Simulation summary

- tetragonal perovskite barium titanate, carbon interstitial defect: r2SCAN with HSE06 band edges (remark: the perfect host is probably unstable at 0 K; a lower state may be missing; the host's gap is unsure; the carriers probably lie mostly on the host's atoms) transition level above valence band (0/-1) 2.88 eV, transition level below conduction band (0/-1) 0.43 eV
- aluminum nitride, boron atom occupying an aluminum lattice site complexed with a carbon atom occupying a nitrogen lattice site, in its lowest form at each charge: r²SCAN (remark: not checked against measurements) lowest principal value of the elastic dipole (positive if it expands the crystal) (charge -1, Fermi level at the valence band top) -13.6 eV, middle principal value of the elastic dipole (positive if it expands the crystal) (charge -1, Fermi level at the valence band top) -4.2 eV, highest principal value of the elastic dipole (positive if it expands the crystal) (charge -1, Fermi level at the valence band top) -3.2 eV
- AlMe3 adsorbed on a free monolayer of h-BN, coverage 0.74 per nm², intact: r2SCAN+rVV10 in VASP (remark: not checked against measurements) adsorption energy (against half a free Al2Me6 molecule) -0.03 eV
- the reaction MoO2(acac)2(g) + 3 H2O(g) → Mo(s) + 1/2 C2H4(g) + 9 HCHO(g), acac: acetylacetonate: CCSD(T) with measured sublimation enthalpies reaction enthalpy at 298 K 10.05 eV
- alpha-alumina, oxygen divacancy, in its lowest form at each charge: HSE (remark: the supercell may bias an open shell's anisotropy; not checked against measurements) lowest principal value of the elastic dipole (positive if it expands the crystal) (charge +1, Fermi level at the valence band top) -5.4 eV, middle principal value of the elastic dipole (positive if it expands the crystal) (charge +1, Fermi level at the valence band top) -1.8 eV, highest principal value of the elastic dipole (positive if it expands the crystal) (charge +1, Fermi level at the valence band top) 6.5 eV
- ClF3 on H-terminated 4H-SiC(0001), all top-layer Si dangling bonds capped by H, coverage 1.02 per nm², intact: rev-vdW-DF2//r2SCAN+rVV10 (remark: not checked against measurements; at best metastable, as a reacted form is lower in r2SCAN+rVV10) adsorption energy (negative if bound) -0.26 eV
- monoclinic hafnium oxide (P21/c, #14), nitrogen atom occupying an oxygen lattice site complexed with a fluorine interstitial defect, charge -1, spin 1/2, on the O site with 3 Hf at a mean 2.08 Å, about C1 symmetry, nucleus: O with 4 Hf at 2.12 to 2.29 Å, 2.65 Å from the atom with the most spin: HSE (remark: this charge is never the stable one) isotropic ¹⁷O hyperfine coupling a -13.0 MHz, axial ¹⁷O hyperfine coupling b (A∥ = a + 2b) -3.73 MHz, quadrupole coupling eQVzz/h of ¹⁷O -0.86 MHz, field-gradient asymmetry η 0.31, net spin on the atom (in its Voronoi cell) 0.021 electrons, net s spin on the atom (in its PAW sphere) 0.002 electrons
- CH3COOH on the clean Ir(111) surface, coverage 0.98 per nm², intact: r2SCAN+rVV10 shortest bond from adsorbate O to surface Ir 2.14 Å, largest change in C-O bond length on adsorption -0.052 Å, largest change in O-H bond length on adsorption 0.036 Å, largest change in C-C bond length on adsorption -0.007 Å